Compound, Symmetry, Case, Theory, Two-signed Seebeck coefficient at 300 K [μV/K]
HgCdTeSe, "R3m, #160", "temperature: 300, bands: hse06, doping: 20", "Boltzmann transport in two models of scattering (r²SCAN's bands fitted to HSE06's, with spin-orbit coupling)", -45